First-principles data

Q: What does optB86b-vdW on r²SCAN geometries give for Co_i in tantalum mononitride (space group P-6m2, No. 187) (remark: not checked against measurements)?
A: The solution energy of Co relative to bulk Co is 6.33 eV.

Q: What does r2SCAN give for one O atom captured by the N monovacancy in dititanium nitride (space group P42/mnm, No. 136) (O uptake from H2O with H2 evolution, at a site bordered by 6 Ti, counting the cost of creating the vacancy by moving one N to its elemental phase) (remark: not checked against measurements)?
A: The solution energy without ZPE correction is 1.00 eV and the ZPE-corrected solution energy is 0.78 eV.

Q: What does r²SCAN+rVV10 on rescaled r²SCAN geometries give for interstitial Cl in RuAl (space group Pm-3m) (most stable site, Cl next to 2 Al and 4 Ru, Cl taken from HCl with release of H2) (remark: not checked against measurements)?
A: The solution energy without ZPE correction is 5.47 eV and the ZPE-corrected solution energy (ZPE from r2SCAN) is 5.49 eV.

Task: estimate the PBEsol on r²SCAN geometries result for an extra Sb atom in porous organosilicate glass (SiCOH) with two methyl groups to three Si (charge +2, Fermi level at mid-gap, mean over cells' lowest sites) (remark: not checked against measurements; the glass is a bond-switching model).
Answer: solution energy relative to bulk Sb 5.61 eV and E_sol (ref. free Sb atom) 2.51 eV

Q: What does r²SCAN+rVV10 on rescaled r²SCAN geometries give for S_i in molybdenum (space group Im-3m, No. 229) (lowest-energy site, S coordinated by 6 Mo, relative to gas-phase S2) (remark: not checked against measurements)?
A: The solution energy without ZPE correction is 3.25 eV and the ZPE-corrected solution energy (ZPE from r2SCAN) is 3.31 eV.

Q: What does r2SCAN give for an interstitial metal atom, Zn, in organosilicate low-k dielectric (SiCOH) with [CH3]/[Si] = 2/3 (in charge state +1, E_F = (E_VBM + E_CBM)/2, averaged over the most favourable site per cell) (remark: not checked against measurements; the glass is a bond-switching model)?
A: The solution energy relative to bulk Zn is 2.50 eV and the E_sol (ref. free Zn atom) is 1.03 eV.

Task: estimate the PBE0-D3(BJ) on r²SCAN+rVV10 geometries result for one NH3 molecule in phosphosilicate glass (PSG) with P:Si = 1:8 (Si32P4O74 model) (lowest-energy interstitial site of one cell, centre 2.05 Å from the nearest pristine host atom, shortest contact with the host N···Si 1.99 Å) (remark: not checked against measurements; the glass is a bond-switching model).
Answer: ΔE_sol (free gas → dissolved state, negative if exothermic) -0.73 eV

Q: What does PBE0-D3(BJ) on r²SCAN+rVV10 geometries give for one HCl molecule in amorphous Si40O40N18C10H14 cell representing SiOCN with 11 at.% H (lowest-energy interstitial site of one cell, centre 2.77 Å from the nearest pristine host atom, shortest contact with the host H···O 1.99 Å) (remark: not checked against measurements; the glass is a bond-switching model; for the intact gas, which may also react with the glass)?
A: The ΔE_sol (free gas → dissolved state, negative if exothermic) is -0.57 eV.

Q: What does DD-PBE0 on r²SCAN geometries give for an interstitial La atom in sp²-bonded a-BN (in charge state +3, E_F = (E_VBM + E_CBM)/2, averaged over the most favourable site per cell) (remark: not checked against measurements; the glass is a bond-switching model; the glass settled further in some cells)?
A: The E_sol (ref. free La atom) is -5.43 eV.

Task: estimate the RPBE on rescaled r²SCAN geometries result for one Cl atom captured by the Rh monovacancy in rhodium aluminide (space group Pm-3m, No. 221) (Cl coordinated by 8 Al and 5 Rh, vacancy formation energy included, Cl referenced to Cl2 gas and removed Rh to elemental Rh) (remark: not checked against measurements).
Answer: solution energy without ZPE correction 4.61 eV and ZPE-corrected solution energy (ZPE from r2SCAN) 4.62 eV

Task: estimate the PBEsol on rescaled r²SCAN geometries result for N_i in zirconium (space group P63/mmc, No. 194) (lowest-energy site, N coordinated by 6 Zr, relative to gas-phase N2) (remark: the same calculation in r2SCAN missed its lab check on heats of solution).
Answer: solution energy without ZPE correction -4.05 eV and ZPE-corrected solution energy (ZPE from r2SCAN) -4.03 eV

Task: estimate the optB86b-vdW on r²SCAN geometries result for Ge_Ta in tantalum monocarbide (space group Fm-3m, No. 225) (chemical potentials bounded by the elemental phases or spontaneous vacancy formation, competing compounds not considered) (remark: not checked against measurements).
Answer: defect formation energy of dissolved Ge, Ta-rich chemical potentials, bulk Ge reference 3.76 eV and defect formation energy of dissolved Ge, C-rich chemical potentials, bulk Ge reference 3.17 eV

Q: What does rev-vdW-DF2 on r²SCAN+rVV10 geometries give for one CO molecule in a-SiC:H with 42 at.% H (modeled as Si40C44H60) (lowest-energy interstitial site of one cell, centre 2.3 Å from the nearest pristine host atom, shortest contact with the host C···H 2.46 Å) (remark: not checked against measurements; the glass is a bond-switching model; for the intact gas, which may also react with the glass)?
A: The ΔE_sol (free gas → dissolved state, negative if exothermic) is -0.03 eV.

Task: estimate the rev-vdW-DF2 on r²SCAN+rVV10 geometries result for one Kr atom in SiO2 in a low-density amorphous state (lowest-energy interstitial site of one cell, centre 3.42 Å from the nearest pristine host atom, shortest contact with the host Kr···O 3.44 Å) (remark: not checked against measurements; the glass is a bond-switching model).
Answer: ΔE_sol (free gas → dissolved state, negative if exothermic) -0.23 eV

Q: What does PBEsol on rescaled r²SCAN geometries give for one N atom captured by the Ti monovacancy in titanium monosilicide (space group Pnma, No. 62) (N with 2 Si and 3 Ti neighbors, incl. vacancy formation, μ_N from NH3 with H2 released, μ_Ti from pure Ti) (remark: not checked against measurements)?
A: The solution energy without ZPE correction is 4.25 eV and the ZPE-corrected solution energy (ZPE from r2SCAN) is 3.82 eV.

Task: estimate the RPBE on r²SCAN geometries result for Li_Si in titanium disilicide (space group Fddd, No. 70) (remark: not checked against measurements).
Answer: solution energy of Li relative to bulk Li and bulk Si 1.41 eV

Task: estimate the RPBE on r²SCAN geometries result for Co_Mo in molybdenum phosphide (space group P-6m2, No. 187) (remark: not checked against measurements).
Answer: solution energy of Co relative to bulk Co and bulk Mo 1.44 eV

Task: estimate the HSE06 on r²SCAN geometries result for a single In interstitial in low-density amorphous SiO2 (in charge state +1, E_F = (E_VBM + E_CBM)/2, averaged over the most favourable site per cell) (remark: not checked against measurements; the glass is a bond-switching model).
Answer: E_sol (ref. free In atom) -2.09 eV

Q: What does r2SCAN give for an interstitial In atom in amorphous hydrogenated silicon carbonitride, a-SiCN:H, containing 39 at.% H (in charge state +1, E_F = (E_VBM + E_CBM)/2, averaged over the most favourable site per cell) (remark: not checked against measurements; the glass is a bond-switching model; the glass settled further in some cells)?
A: The solution energy relative to bulk In is 1.45 eV and the E_sol (ref. free In atom) is -0.94 eV.

Q: What does PBEsol on rescaled r²SCAN geometries give for He_i in copper (space group Fm-3m, No. 225) (lowest-energy site, relative to He gas) (remark: not checked against measurements)?
A: The solution energy without ZPE correction is 4.17 eV and the ZPE-corrected solution energy (ZPE from r2SCAN) is 4.26 eV.

Q: What does PBEsol on r²SCAN geometries give for an extra Ru atom in amorphous hydrogenated SiC (SiC:H) containing 42% H (charge state 0, averaged over the lowest-energy site in each cell) (remark: not checked against measurements; the glass is a bond-switching model)?
A: The solution energy relative to bulk Ru is 0.94 eV and the E_sol (ref. free Ru atom) is -6.82 eV.

Task: estimate the r2SCAN result for one N atom captured by the Al monovacancy in titanium trialuminide (space group I4/mmm, No. 139) (lowest-energy Al site, N coordinated by 3 Al and 2 Ti, vacancy formation energy included, N from NH3 with H2 released, Al referenced to the pure element) (remark: not checked against measurements).
Answer: solution energy without ZPE correction 1.59 eV and ZPE-corrected solution energy 1.17 eV

Task: estimate the r²SCAN+rVV10 on r²SCAN geometries result for an added Mo atom in a-HfAl2O5 (in charge state +2, E_F = (E_VBM + E_CBM)/2, averaged over the most favourable site per cell) (remark: not checked against measurements; a learned potential made the glass; the glass settled further in some cells).
Answer: solution energy relative to bulk Mo 2.13 eV and E_sol (ref. free Mo atom) -3.85 eV

Q: What does optB86b-vdW on r²SCAN geometries give for Mn_Mo in dimolybdenum nitride (space group I41/amd, No. 141) (chemical potentials bounded by the elemental phases or spontaneous vacancy formation, competing compounds not considered) (remark: not checked against measurements; the host's order may not be its lowest; the perfect host can distort, which makes this less sure; may not be converged with the cell's size)?
A: The defect formation energy of dissolved Mn, Mo-rich chemical potentials, bulk Mn reference is -0.40 eV and the defect formation energy of dissolved Mn, N-rich chemical potentials, bulk Mn reference is -0.65 eV.

Q: What does PBEsol on r²SCAN geometries give for interstitial Al in NbC (space group Fm-3m) (remark: not checked against measurements; the ideal crystal is unstable in this method)?
A: The solution energy of Al relative to bulk Al is 7.04 eV.

Q: What does r²SCAN on r²SCAN+rVV10 geometries give for one H2 molecule in TiSi2O6 (amorphous) (lowest-energy interstitial site of one cell, centre 3.13 Å from the nearest pristine host atom, shortest contact with the host H···O 2.84 Å) (remark: not checked against measurements; a learned potential made the glass)?
A: The ΔE_sol (free gas → dissolved state, negative if exothermic) is -0.06 eV.

Q: What does PBEsol on r²SCAN geometries give for Na_Si in pentatitanium trisilicide (space group P63/mcm, No. 193) (chemical potentials bounded by the elemental phases or spontaneous vacancy formation, competing compounds not considered) (remark: not checked against measurements)?
A: The defect formation energy of dissolved Na, Ti-rich chemical potentials, bulk Na reference is 3.59 eV and the defect formation energy of dissolved Na, Si-rich chemical potentials, bulk Na reference is 5.83 eV.

Task: estimate the HSE06 on r²SCAN geometries result for an added Co atom in a-Si2N2O (in charge state -1, E_F = (E_VBM + E_CBM)/2, averaged over the most favourable site per cell) (remark: not checked against measurements; a learned potential made the glass; the guest binds to a flaw of the glass in some cells; the glass settled further in some cells).
Answer: E_sol (ref. free Co atom) -0.94 eV

Task: estimate the r²SCAN+rVV10 on r²SCAN geometries result for an extra Ir atom in hydrogenated amorphous silicon carbonitride (SiCN:H) with 39% H (charge +1, Fermi level at mid-gap, mean over cells' lowest sites) (remark: not checked against measurements; the glass is a bond-switching model; the glass settled further in some cells).
Answer: solution energy relative to bulk Ir 2.27 eV and E_sol (ref. free Ir atom) -5.30 eV

Task: estimate the r2SCAN result for an added Cu atom in a-W2C (largest interstitial voids as initial sites, relaxed, arithmetic mean over sites) (remark: not checked against measurements; a learned potential made the glass; the glass settled further at some sites).
Answer: solution energy relative to bulk Cu 0.83 eV

Task: estimate the RPBE on r²SCAN geometries result for Li_Ti in TiTaN2 (titanium tantalum nitride) (space group I41/amd, No. 141) (ordered phase of the alloy) (remark: not checked against measurements).
Answer: solution energy of Li relative to bulk Li and bulk Ti 0.08 eV

Q: What does r2SCAN give for Al on Si's site in CoSi2 (space group Fm-3m) (remark: not checked against measurements)?
A: The solution energy of Al relative to bulk Al and bulk Si is 0.23 eV.